First-principles data

compound & system & method & remark & result \\
\hline
SrPd₂ (110)/CaP (10-10) interface & - & r2SCAN+rVV10 & this method failed a lab check: work of separation & ideal work of separation 2.60 J m⁻² \\
crystalline HfYN₂ gate on Al₂O₃ & - & r²SCAN & a learned potential made the glass & vacuum work function of the separated metal slab 2.419 eV; work of separation W_sep without relaxation 1.901 J m⁻² \\
GaSb/InₓGa₁₋ₓAs (x = 0.625) heterostructure, (110) orientation, at the in-plane lattice constant of GaSb & - & HSE06 + spin-orbit coupling & - & conduction band step from GaSb to In₀.₆₂₅Ga₀.₃₇₅As -1.025 eV; valence band step from In₀.₆₂₅Ga₀.₃₇₅As to GaSb 0.491 eV; calculated band gap Eg of GaSb 0.593 eV; calculated band gap Eg of In₀.₆₂₅Ga₀.₃₇₅As 0.059 eV \\
CoSi/β-Ga₂O₃ (100) Schottky contact & - & r²SCAN & - & γ_int 1.95 J m⁻² \\
PbSe (111) grown on NaHoS₂ (0001) & - & r2SCAN+rVV10 with HSE06 band edges & 4f levels left out & valence band step from NaHoS₂ to PbSe 1.41 eV \\
ScAl₃/O-terminated diamond (100) Schottky contact & - & r²SCAN & - & γ_int -4.46 J m⁻² \\
C-doped Ti₅Si₃(0001)/Si(111) interface (C on Si site) & 0.49×10¹⁴ per cm² & r²SCAN & another sort of site lies lower; the contact is strongly strained; the reference site may not be converged; an idealized interface; this method failed its lab check & energy change on moving the impurity from bulk silicon to the interface -2.45 eV; impurity segregation energy (interface minus bulk Ti₅Si₃) -3.51 eV \\
phosphorene monolayer in contact with V (110) & - & r2SCAN+rVV10 with HSE06 band edges & the sheet didn't stay whole; this method failed a lab check: a barrier's change between two contacts, against spectra & barrier height ΦBn 0.803 eV; barrier height ΦBp 0.715 eV \\
PdGa/InGaAs₂ (001) Schottky contact & - & r²SCAN & - & γ_int 1.06 J m⁻² \\
crystalline HfWC₂ gate on HfO₂, interfacial oxygen 7 nm⁻² & - & r²SCAN & a learned potential made the glass & vacuum work function of the separated metal slab 5.255 eV \\
Pt₃Ge (112)/PtIn₂ (110) interface & - & r2SCAN+rVV10 & - & ideal work of separation 2.58 J m⁻²; smallest cross-interface atomic separation 2.49 Å; Φ(Pt₃Ge) − Φ(PtIn₂) 0.57 eV \\
cubic HfO₂ (110)/ZnGeN₂ (010) interface & - & r2SCAN+rVV10 & - & ideal work of separation 1.64 J m⁻²; smallest cross-interface atomic separation 1.73 Å; dipole-induced potential shift at the interface -1.85 eV \\
Zn₀.₇Sc₀.₃O₀.₇N₀.₃ in contact with 4H-SiC & - & r2SCAN with hybrid band edges & a learned potential made the glass & valence-band offset ΔEv (hole barrier) 0.825 eV \\
Al0.875Ga0.125As0.8125P0.1875/Al0.1875Ga0.8125As0.625P0.375 on GaAs(001) & - & HSE06 + spin-orbit coupling & - & conduction band step from Al₀.₈₇₅Ga₀.₁₂₅As₀.₈₁₂₅P₀.₁₈₇₅ to Al₀.₁₈₇₅Ga₀.₈₁₂₅As₀.₆₂₅P₀.₃₇₅ 0.226 eV; valence band step from Al₀.₁₈₇₅Ga₀.₈₁₂₅As₀.₆₂₅P₀.₃₇₅ to Al₀.₈₇₅Ga₀.₁₂₅As₀.₈₁₂₅P₀.₁₈₇₅ -0.354 eV; calculated band gap Eg of Al₀.₈₇₅Ga₀.₁₂₅As₀.₈₁₂₅P₀.₁₈₇₅ 1.949 eV; calculated band gap Eg of Al₀.₁₈₇₅Ga₀.₈₁₂₅As₀.₆₂₅P₀.₃₇₅ 1.820 eV \\
RbBr (100)/ZnSiAs₂ (100) interface & - & r2SCAN+rVV10 & - & ideal work of separation 0.14 J m⁻²; smallest cross-interface atomic separation 3.46 Å; dipole-induced potential shift at the interface -0.40 eV \\
Ni gate on SiO₂ & - & r²SCAN & a learned potential made the glass & effective work function of the metal on the dielectric 4.533 eV; vacuum work function of the separated metal slab 4.508 eV; work of separation W_sep without relaxation 0.875 J m⁻² \\
NbAu₂ (10-10)/AlInN₂ (010) [wurtzite (10-10)] interface & - & r2SCAN+rVV10 & - & smallest cross-interface atomic separation 1.96 Å; dipole-induced potential shift at the interface 0.18 eV \\
Ge₂Sb₂Te₅ (0001)/hexagonal CdSe (10-10) interface & - & r2SCAN+rVV10 & - & ideal work of separation 0.35 J m⁻²; smallest cross-interface atomic separation 3.16 Å; dipole-induced potential shift at the interface -0.69 eV \\
TiFe₂Ga/AlSb (110) Schottky contact & - & r2SCAN with HSE06 band edges & this method failed its lab check & barrier height ΦBn 0.88 eV; barrier height ΦBp 0.69 eV \\
Ti3Cu4 on InAlAs2(001) & - & r²SCAN & - & γ_int -0.27 J m⁻² \\
ZnSe₂ (100) grown on cubic GaN (100) & - & r2SCAN+rVV10 with HSE06 band edges & - & valence band step from GaN to ZnSe₂ 2.48 eV; conduction band step from GaN to ZnSe₂ 1.13 eV \\
ZrRh₃/Ga₂AsP (001) Schottky contact & - & r²SCAN & - & γ_int 0.08 J m⁻² \\
Pd(001)/GaAs(001) contact with an interfacial H interstitial & 1.56×10¹⁴ per cm² & r²SCAN & an idealized interface; this method failed its lab check on Si and Ge & impurity segregation energy (interface minus bulk GaAs) -2.17 eV; energy change on moving the impurity from bulk palladium to the interface -0.18 eV; partitioning energy (bulk Pd minus bulk GaAs) -1.99 eV; ΔΦBn (doped − undoped) 0.00 eV \\
Lu₃Zn gate on HfO₂ & - & r²SCAN & a learned potential made the glass; this method failed a lab check: effective work function on HfO₂ & effective work function of the metal on the dielectric 3.282 eV \\